First-principles data

[optB88-vdW//rev-vdW-DF2] AlCl3 adsorbate on Al/Cu-terminated η2-CuAl(001) slab (axes b < c < a) (remark: the same calculation in rev-vdW-DF2 missed its lab check on binding energies): ΔG of adsorption at 200 °C and a pressure of 10 Pa, harmonic adsorbate model = -1.02 eV, ΔG of adsorption at 300 °C and a pressure of 10 Pa, harmonic adsorbate model = -0.77 eV, ΔG of adsorption at 400 °C and a pressure of 10 Pa, harmonic adsorbate model = -0.53 eV